crystal  case  functional  remark  minimum adsorbate–surface Si–Mo distance [Å]  minimum adsorbate–surface H–Mo distance [Å]  d_max(Si-H) within the adsorbate [Å]  Si–Si bond distance in the adsorbate [Å]
Si2H6(ads) on Cl-precovered Mo(110) with an Cl areal density of 5.3 × 10^14 cm⁻²  simulation cell of 1.12 nm² in the surface plane  rev-vdW-DF2  an adsorbate has partly split; it may split as it lands  2.50  1.85  1.73  2.85